Simulation summary

- AlFeLi2O4 (Pc): r2SCAN+U shear modulus μ 49 GPa, Young's modulus (Y) 124 GPa
- ZrY2O4F2 (P-3m1): r2SCAN+rVV10 formation enthalpy -4.07 eV atom⁻¹
- InS (R3m): r2SCAN+rVV10 density ρ 4.63 g/cm³, energy above the lowest-energy combination of other phases 14 meV/atom, cohesive energy 3.54 eV atom⁻¹; vs experiment: InS (orthorhombic, Pnnm): density = 5.2 g/cm³ (298 K)
- Au11PtTa3Ti17C16 (P3m1), (0001) facet: BEEF-vdW, on RPBE's structures E_ads(H) from BEEF-vdW 0.26 eV, OH adsorption energy (BEEF-vdW) 0.64 eV, BEEF-vdW adsorption energy of H relative to that of OH -0.39 eV
- Cu4Cs2Te3S12 (R3): r2SCAN+rVV10, with faces that a learned potential relaxed and DFT didn't nanoparticle formation energy ΔEf at a size of 5 nm, using slab models relaxed only with a machine-learned interatomic potential -0.210 eV atom⁻¹
- Al3Zn2Sb3Te2 (C2): r²SCAN formation enthalpy -0.36 eV atom⁻¹
- Cs2Cu2TiSnO6 (P2/c): r2SCAN+rVV10 net magnetic moment μ 0.00 μB per atom
- AgCsTe (R-3), (4-3-11) facet: r2SCAN+rVV10 (remark: perhaps lowered by a distortion) specific surface energy 0.31 J/m^2
- Cu14Ni15HfH16 (P4), (001) facet: RPBE RPBE ΔE_ads(*H) -0.18 eV
- CsGeOF (Pna21): HSE net magnetic moment μ 0.00 μB per atom
- Sn3Mg2Ba3 (Cmcm): r²SCAN formation enthalpy -0.72 eV atom⁻¹
- Al2Zn3S6 (C2), neutral missing Zn atom, Zn-rich growth conditions: r²SCAN defect formation energy 4.24 eV
- AuSbO4 (P2/m): r2SCAN+rVV10 shear modulus μ 40 GPa, Young's modulus (Y) 101 GPa
- ThTe3 (P21/m), (001) facet: r2SCAN+D4 E_vac − E_VBM 5.83 eV
- Cu3Ru4NiH2 (P3m1): r²SCAN theoretical bandgap 0.00 eV
- ZrCe2O6 (C2/c), (31-1) facet: r²SCAN E_vac − E_VBM 6.62 eV
- SnGdI8O23F (P1): r2SCAN+rVV10 density ρ 5.07 g/cm³, energy above the lowest-energy combination of other phases 53 meV/atom, cohesive energy 3.28 eV atom⁻¹
- Ba4Hf2TaO10 (I4/mmm): r²SCAN surface energy for the energetically favored orientation and termination 0.50 J/m^2, work function Φ for the most stable facet and termination 2.26 eV
- ordered Ba0.5Sr1.5TiO4 (Amm2): HSE formation enthalpy -3.13 eV atom⁻¹
- In4B9N13 (P-3m1): r²SCAN formation enthalpy -0.89 eV atom⁻¹
- Bi2Pb2Te5 (P-3m1), (0001) facet: r2SCAN+rVV10 specific surface energy 0.17 J/m^2
- Fe3Sb (P63/mmc): r²SCAN net magnetic moment μ 2.03 μB per atom
- Ge8SbTe (Cmc21): r2SCAN+D4 density ρ 5.30 g/cm³
- Al2Hg3Mg2Li2S9 (Cm), (53-2) facet: r2SCAN+rVV10 specific surface energy 0.63 J/m^2